Zr(NMe2)4 adsorbed on hydroxylated bixbyite Y2O3(111), with 3.1 bridging OH per nm², molecularly adsorbed at 0.52 per nm² | r2SCAN+rVV10 | shortest bond from adsorbate N to surface Y 2.47 Å | shortest bond from adsorbate Zr to surface O 2.26 Å | shortest O-H···N hydrogen bond length, from surface H to acceptor N 1.53 Å | largest Δr(Zr–N) upon adsorption 0.203 Å | largest Δr(C–N) upon adsorption 0.021 Å | largest Δr(C–H) upon adsorption -0.010 Å